Simulation summary

magnesium boronitride (Mg3BN3) (space group P4/mmm), (001) in-plane biaxial strain of -2% by PBEsol on HSE06 bands with spin–orbit coupling => electron mobility at 300 K (mean over directions) 200.6 cm²/(V s), electron mobility at 300 K (in the strained plane, on average) 243.5 cm²/(V s), electron mobility at 300 K (normal to the strained plane) 114.6 cm²/(V s)
Al4 Ga4 Se7 Te1 (space group P3m1), -2% uniaxial strain parallel to [11-20] by r2SCAN+D3(BJ) => lowest optical phonon at the zone centre (negative if imaginary) 12.60 cm⁻¹
Fe2Pd (space group Cmmm) by r²SCAN (remark: doubtful: it relaxed to a cell whose proportions differ from the given one's by over 8%) => longitudinal speed of sound in a polycrystal 5.054 km/s, transverse speed of sound in a polycrystal 2.229 km/s, elastic Debye temperature 316.4 K
Hg3Zn2Te5 (space group Imm2) by r2SCAN+D4 => formation energy -0.32 eV/atom